Simulation summary

Li2AgF5 in C2/m, (11-2) surface by r²SCAN (remark: may be polar) => E_surf 0.26 J m⁻²
tetragonal Au1 Cu1 Sn1 in I4/mmm, (001)-oriented surface by r²SCAN => E_surf 0.76 J m⁻²
Nowotny–Juza lithium zinc phosphide, (211)-oriented surface by r2SCAN+rVV10 => E_surf 1.04 J m⁻²
monoclinic Mo1 O12 W4 in C2/m, (001)-oriented surface by r²SCAN => E_surf 0.66 J m⁻²
MgRh2Sb in Fm-3m, (110) surface by r²SCAN => E_surf 0.78 J m⁻²
orthorhombic dirubidium tetrathiomolybdate in Pnma, (010)-oriented surface by r2SCAN+rVV10 => E_surf 0.26 J m⁻²
orthorhombic Al1 Ca2 O5 V1 in Ima2, (110)-oriented surface by r²SCAN => E_surf 1.45 J m⁻²
orthorhombic Co2 Mg1 Ni2 Y1 in Imm2, (211)-oriented surface by r²SCAN => E_surf 1.73 J m⁻²
orthorhombic I2 Se1 Tl4 in Pbam, (110)-oriented surface by r2SCAN+rVV10 => E_surf 0.22 J m⁻²
cubic Dy4 Ni1 Zn1 in F-43m, (111)-oriented surface, non-spin-polarized by r²SCAN => E_surf 1.14 J m⁻²
weberite-type Na2Te2O7, (010)-oriented surface by r²SCAN => E_surf 0.94 J m⁻²
tetragonal Si1 Ti1 Y1 in P4/nmm, (001)-oriented surface by r²SCAN => E_surf 0.83 J m⁻²
YSb3S6 in P21/m, (10-2) surface by r²SCAN => E_surf 0.14 J m⁻²
tetragonal Ga2 La1 Pd2 in P4/nmm, (100)-oriented surface by r²SCAN => E_surf 1.16 J m⁻²
τ-boride Zr2Co21B6, (111)-oriented surface by r²SCAN => E_surf 2.42 J m⁻²
RbNaPbO3 in C2/c, (10-1) surface by r²SCAN => E_surf 0.53 J m⁻²
chalcopyrite cadmium germanium diarsenide, (116)-oriented surface by r2SCAN+rVV10 => E_surf 0.75 J m⁻²
orthorhombic Na2 O6 Si2 Zn1 in Fdd2, (111)-oriented surface by r²SCAN => E_surf 1.13 J m⁻²
L12 trinickel silicide, (111)-oriented surface, non-spin-polarized by r²SCAN => E_surf 2.17 J m⁻²
Ta3Fe8Ga in P3m1, (10-10) surface by r²SCAN => E_surf 2.56 J m⁻²
cubic zinc rhodate in Fd-3m, (311)-oriented surface by r²SCAN => E_surf 1.87 J m⁻²
β-selenium(IV) oxide in Pmc21, (100)-oriented surface by r2SCAN+rVV10 (remark: may be polar) => E_surf 1.48 J m⁻²
orthorhombic Ba4 Bi1 In1 O8 in Cmmm, (111)-oriented surface by r²SCAN => E_surf 0.87 J m⁻²
monoclinic Os1 Sn1 Th2 in P21/m, (100)-oriented surface by r2SCAN+rVV10 => E_surf 1.16 J m⁻²
hexagonal arsenic(V) fluoride in P63/mmc, (11-21)-oriented surface by r2SCAN+rVV10 => E_surf 0.12 J m⁻²
cubic Co1 Hf2 In1 in Fm-3m, (210)-oriented surface by r²SCAN => E_surf 1.84 J m⁻²
orthorhombic La3 Si4 Th3 in Amm2, (010)-oriented surface by r²SCAN => E_surf 1.16 J m⁻²
rhombohedral Mg1 O3 Pt1 in R3c, (11-23)-oriented surface by r²SCAN (remark: may be polar) => E_surf 2.02 J m⁻²
K2LiRuH6 in P-3m1, (11-21) surface by r²SCAN (remark: may be polar) => E_surf 0.33 J m⁻²
monoclinic Hf1 Mo2 Nb6 in C2/m, (310)-oriented surface by r²SCAN => E_surf 2.31 J m⁻²
hexagonal N6 Nb5 in P63/mcm, (20-23)-oriented surface by r²SCAN => E_surf 2.20 J m⁻²
orthorhombic arsenous chloride in P212121, (013)-oriented surface by r2SCAN+rVV10 => E_surf 0.11 J m⁻²